Calculated properties

According to LAK on r2SCAN geometries, an O atom (bonded to 1 In, 1 Ga and 1 Zn; 2.71 Å from the defect) at interstitial H (charge -1; as H on metal; nearest metals In at 1.7 Å, Ga at 2.4 Å, Ga at 2.9 Å, In at 2.9 Å and In at 3.2 Å) in amorphous InGaZnO_x (In/Ga/Zn molar ratio 3/1/1) (remark: such values missed their lab check; a learned potential made the glass; usually not the lowest form at this charge) has a C_Q(¹⁷O) of 5.88 MHz. According to r2SCAN, an O atom (bonded to 1 Ga and 2 Zn; 2.87 Å from the defect) at an O vacancy holding one H (charge -1; as H on metal; the missing O was bonded to 1 Ga and 3 Zn; nearest metals Zn at 1.6 Å, Zn at 2.2 Å, Zn at 2.2 Å, Ga at 2.3 Å and Zn at 3.3 Å) in gallium zinc oxide (amorphous, 1 Ga per 5 Zn) (remark: such values missed their lab check; a learned potential made the glass; it may ionize in a larger cell; metals trap two of the electrons, and in HSE06 such forms are almost never as stable as charge +1) has a C_Q(¹⁷O) of 4.79 MHz and an electric-field-gradient (EFG) asymmetry η of 0.75. According to r2SCAN, an O atom (bonded to 2 In, 1 Ga and 1 Zn; 3.47 Å from the defect) at an O vacancy holding one H (charge -1; as H on metal; the missing O was bonded to 2 Ga; nearest metals Ga at 1.9 Å, Ga at 2.3 Å, Zn at 2.6 Å, Ga at 2.9 Å and Zn at 3.0 Å) in amorphous InGaZnO_x (In/Ga/Zn molar ratio 1/4/1) (remark: such values missed their lab check; a learned potential made the glass; metals trap two of the electrons, and in HSE06 such forms are almost never as stable as charge +1) has a C_Q(¹⁷O) of -3.39 MHz and an electric-field-gradient (EFG) asymmetry η of 0.74. At the r2SCAN level, an O atom (bonded to 2 In and 2 Zn; 2.81 Å from the defect) at an O vacancy holding one H (charge +1; as H on metal; the missing O was bonded to 3 In and 1 Zn; nearest metals In at 2.2 Å, In at 2.5 Å, Zn at 2.5 Å, In at 2.5 Å and In at 3.0 Å) in amorphous In-Ga-Zn oxide (In:Ga:Zn = 1:3:6) (remark: such values missed their lab check; a learned potential made the glass) shows a C_Q(¹⁷O) of 3.67 MHz and an electric-field-gradient (EFG) asymmetry η of 0.32. At the HSE06 on r2SCAN geometries level, an O atom (bonded to 1 In and 3 Zn; 2.92 Å from the defect) at interstitial H (charge -1; as a hydroxyl; nearest metals Zn at 2.5 Å, Zn at 2.5 Å, In at 2.7 Å, In at 2.9 Å and Zn at 3.0 Å) in indium zinc oxide (amorphous, 1 In per 2 Zn) (remark: such values missed their lab check; a learned potential made the glass; it may ionize in a larger cell; metals trap two of the electrons, and in HSE06 such forms are almost never as stable as charge +1; includes a lasting rearrangement of the glass) shows a C_Q(¹⁷O) of 3.26 MHz. According to LAK on r2SCAN geometries, an O atom (bonded to 2 In and 1 Ga; 2.76 Å from the defect) at an O vacancy with one H 2.9 Å away (charge -1; as H on metal; the missing O was bonded to 2 Ga and 1 Zn; the metals nearest to the vacant site are In at 2.1 Å, In at 2.1 Å, Zn at 2.2 Å, Zn at 3.3 Å and Ga at 3.4 Å) in amorphous InGaZnO_x (In/Ga/Zn molar ratio 2/1/2) (remark: such values missed their lab check; a learned potential made the glass; it may ionize in a larger cell; metals trap two of the electrons, and in HSE06 such forms are almost never as stable as charge +1; includes a lasting rearrangement of the glass) has a C_Q(¹⁷O) of 5.50 MHz. According to LAK on r2SCAN geometries, an O atom (bonded to 4 In; 3.34 Å from the defect) at interstitial H (charge +1; as a hydroxyl; nearest metals In at 2.5 Å, Ga at 2.6 Å, In at 2.6 Å, Ga at 2.8 Å and In at 2.8 Å) in indium gallium oxide (amorphous, 2 In per 1 Ga) (remark: such values missed their lab check; a learned potential made the glass) has a C_Q(¹⁷O) of 2.53 MHz. According to LAK on r2SCAN geometries, an O atom (of a hydroxyl; neighbours Zn at 2.07 Å (which has 4 O), Zn at 2.10 Å (4 O), In at 2.20 Å (5 O); H at 0.982 Å; 0.98 Å from the defect) at interstitial H (charge -1; as a hydroxyl; nearest metals Zn at 2.3 Å, Zn at 2.3 Å, Zn at 2.6 Å, In at 2.6 Å and In at 2.6 Å) in indium zinc oxide (amorphous, 1 In per 5 Zn) (remark: such values missed their lab check; a learned potential made the glass; metals trap two of the electrons, and in HSE06 such forms are almost never as stable as charge +1) has a C_Q(¹⁷O) of -5.67 MHz and an electric-field-gradient (EFG) asymmetry η of 0.26.